First-principles data

Formula  Space group  Functional  Mean nearest-neighbour (NN) distance of nitrogen for a coordination number of 5 [angstrom]  Mean nearest-neighbour (NN) distance of carbon for a coordination number of 5 [angstrom]
C5 N1 Nb3 Ta3  C2  DFT-PBE  2.167  2.193